Formula  Symmetry  Case  Theory  Remark  Defect formation energy [eV]
Cd4Hg2S5Te  C222  neutral S vacancy (site 1 of 3), 24-atom cell, from the pure elements  HSE06  doubtful: it includes the strain energy of another functional's geometry  1.88